- GaAlIn3BAs6 (Cm, monoclinic): r²SCAN mean distance from Al to its 4 nearest neighbours 2.423 Å, mean distance from In to its 4 nearest neighbours 2.624 Å
- B2 RuSi: LDA (remark: without LO-TO splitting) highest zone-center phonon frequency 243 cm-1
- WSi3C4 (Amm2, orthorhombic): LDA volume 11.0 Å³/atom
- Al3NPAs (P3m1), +0.5% biaxial strain in the (11-20) plane: HSE12 calculated smallest direct gap 0.416 eV, energy relative to the unstrained cell 0.704 meV/atom, mean in-plane stress, positive in tension 1.291 GPa
- La4Pt4I3Br (Cm, monoclinic): rVV10 hole mass (harmonic mean over directions) 0.622 m_e, shear modulus (Hill average) 11.23 GPa, Young's modulus (Hill average) 30.09 GPa, highest zone-centre vibration of the computed cell 163.2 cm⁻¹, energy of mixing from LaPtI and LaPtBr in the P-3m1 structure 2.118 meV/atom, Poisson's ratio (Hill average) 0.340
- GeSiC2 (P-4m2, tetragonal), biaxially strained by +2% in the (001) plane: r²SCAN energy relative to the unstrained cell 11.03 meV/atom, mean in-plane stress, positive in tension 7.839 GPa
- VRu2Zn (P4/mmm, tetragonal): r²SCAN lattice constant a 2.988 Å, lattice constant c 5.956 Å, density 9.941 g/cm³, mean distance to the nearest neighbour 2.572 Å, shortest distance from Zn to its first shell of neighbours 2.612 Å, longest distance from Zn to its first shell of neighbours 2.612 Å
- Rb2BaCd2O4 (C2/m, monoclinic), fixed Cs2BaCd2O4 cell: MACE-MPA-0+D3(BJ) (machine-learned potential) (remark: without LO-TO splitting) highest zone-center phonon frequency 441 cm-1